Calculated properties

Within r2SCAN on HSE06 geometries, substitutional carbon on the aluminum site paired with an aluminum vacancy defect in corundum (aluminum(III) oxide) (charge +1, spin 3/2, about C1 symmetry, nucleus: O with 3 Al at 1.87 to 1.98 Å, with the most spin) (remark: a state with opposed spins is lower; the ground state is unsure) is found to have a quadrupole coupling eQVzz/h of ¹⁷O of -10.9 MHz and a net spin on the atom (in its Voronoi cell) of 0.698 electrons.
Substitutional titanium on the hafnium site paired with an oxygen vacancy defect in monoclinic hafnium(IV) oxide (charge -1, spin 1/2, on the O site with 3 Hf at a mean 2.08 Å, about C1 symmetry, nucleus: O with 2 Hf at 2.02 to 2.09 Å and 1 Ti at 2.04 Å, 2.04 Å from the atom with the most spin) was studied in r2SCAN on HSE06 geometries (remark: the sign means little, as η is near 1), where its quadrupole coupling eQVzz/h of ¹⁷O equals 0.62 MHz.
Within r2SCAN on HSE06 geometries, W on In's site next to a vacancy of Ga in InGaZnO4 (P2/m) (Ga and Zn ordered in rows, charge +1, spin 1/2, on the In site with 6 O at a mean 2.19 Å, about C1 symmetry, nucleus: O with 2 Ga at 1.90 to 1.91 Å and 1 Zn at 2.00 Å, 2.61 Å from the atom with the most spin) (remark: not fully relaxed) is found to have a quadrupole coupling eQVzz/h of ¹⁷O of 4.59 MHz and a net spin on the atom (in its Voronoi cell) of 0.039 electrons.
An iron interstitial defect in α-quartz silicon(IV) oxide (charge +2, spin 2, about C1 symmetry, nucleus: O with 2 Si at 1.64 to 1.68 Å and 1 Fe at 2.31 Å, 2.31 Å from the atom with the most spin) was studied in DD-PBE0 on HSE06 geometries (remark: the sign means little, as η is near 1), where its quadrupole coupling eQVzz/h of ¹⁷O equals 4.78 MHz.
Substitutional tin on the silicon site in sinoite (disilicon dinitride oxide) (charge -1, spin 1/2, about C1 symmetry, nucleus: O with 1 Si at 1.62 Å and 1 Sn at 2.02 Å, 2.02 Å from the atom with the most spin) was studied in r2SCAN on HSE06 geometries (remark: this charge is never the stable one), where its quadrupole coupling eQVzz/h of ¹⁷O equals 3.58 MHz and its net spin on the atom (in its Voronoi cell) equals 0.192 electrons.
Within r2SCAN on HSE06 geometries, a vacancy of Ti in tetragonal SrTiO3 (I4/mcm) (charge -1, spin 1/2, about C1 symmetry, nucleus: O with 1 O at 1.32 Å, 1 Ti at 2.39 Å and 4 Sr at 2.74 to 2.84 Å, 1.32 Å from the atom with the most spin) (remark: this charge is never the stable one; the state is in doubt; some of the distortion may be the host's own; the sign means little, as η is near 1) is found to have a quadrupole coupling eQVzz/h of ¹⁷O of 14.5 MHz.
Within DD-PBE0 on HSE06 geometries, an indium vacancy defect in bixbyite diindium trioxide (charge 0, spin 1/2, on the In site with 6 O at a mean 2.19 Å, about C2 symmetry, nucleus: O with 1 O at 1.31 Å and 1 In at 2.47 Å, with the most spin, mean of 2 alike) (remark: the sign means little, as η is near 1) is found to have a quadrupole coupling eQVzz/h of ¹⁷O of -14.0 MHz.
Within r2SCAN on HSE06 geometries, substitutional gallium on the zinc site paired with a zinc vacancy defect in zincite (zinc monoxide) (charge 0, spin 1/2, about C1 symmetry, nucleus: O with 3 Zn at 2.00 to 2.01 Å, with the most spin) is found to have a quadrupole coupling eQVzz/h of ¹⁷O of -6.31 MHz and a net spin on the atom (in its Voronoi cell) of 0.543 electrons.
Within r2SCAN on HSE06 geometries, substitutional silicon on the hafnium site in ordered Hf0.5Zr0.5O2 (Pc) (polar orthorhombic phase, Hf and Zr in alternate (001) planes, charge -1, spin 1/2, about C1 symmetry, nucleus: O with 1 Si at 1.69 Å and 2 Zr at 2.09 to 2.27 Å, 1.69 Å from the atom with the most spin) is found to have a quadrupole coupling eQVzz/h of ¹⁷O of -3.33 MHz and a net spin on the atom (in its Voronoi cell) of 0.037 electrons.
A zirconium vacancy defect in zircon-type ZrSiO4 (charge +1, spin 1/2, about C1 symmetry, nucleus: O with 1 Si at 1.60 Å and 2 Zr at 2.15 to 2.30 Å, 2.76 Å from the atom with the most spin) was studied in r2SCAN on HSE06 geometries (remark: the state is in doubt), where its quadrupole coupling eQVzz/h of ¹⁷O equals -2.47 MHz and its net spin on the atom (in its Voronoi cell) equals 0.031 electrons.
Within HSE06 hybrid DFT, substitutional carbon on the oxygen site paired with a hydrogen interstitial defect in monoclinic zirconium(IV) oxide (charge 0, spin 1/2, on the O site with 3 Zr at a mean 2.09 Å, about C1 symmetry, nucleus: O with 4 Zr at 2.17 to 2.31 Å, 2.91 Å from the atom with the most spin) (remark: this charge is never the stable one; the sign means little, as η is near 1) is found to have a quadrupole coupling eQVzz/h of ¹⁷O of -0.79 MHz and a field-gradient asymmetry η of 0.92.
Within r2SCAN on HSE06 geometries, substitutional magnesium on the gallium site paired with a hydrogen interstitial defect in monoclinic gallium sesquioxide (charge +1, spin 1/2, on the Ga site with 6 O at a mean 2.00 Å, about C1 symmetry, nucleus: O with 3 Ga at 1.85 to 1.93 Å, 2.77 Å from the atom with the most spin) is found to have a quadrupole coupling eQVzz/h of ¹⁷O of 6.20 MHz and a net spin on the atom (in its Voronoi cell) of 0.044 electrons.
Within DD-PBE0 on HSE06 geometries, an oxygen divacancy in hexagonal lanthanum sesquioxide (P-3m1) (charge -3, spin 3/2, on the O site with 4 La at a mean 2.39 Å and the O site with 4 La at a mean 2.39 Å, about C2h symmetry, nucleus: O with 4 La at 2.34 to 2.44 Å, 4.65 Å from the atom with the most spin, mean of 4 alike) (remark: the ground state is unsure; the sign means little, as η is near 1) is found to have a quadrupole coupling eQVzz/h of ¹⁷O of -0.55 MHz.
Substitutional iron on the titanium site in anatase (titanium(IV) oxide) (charge +1, spin 3/2, about D2d symmetry, nucleus: O with 1 Fe at 1.86 Å and 2 Ti at 2.01 to 2.02 Å, 1.86 Å from the atom with the most spin, mean of 4 alike) was studied in r2SCAN on HSE06 geometries (remark: a lower, rearranged state exists), where its quadrupole coupling eQVzz/h of ¹⁷O equals -5.62 MHz and its net spin on the atom (in its Voronoi cell) equals 0.064 electrons.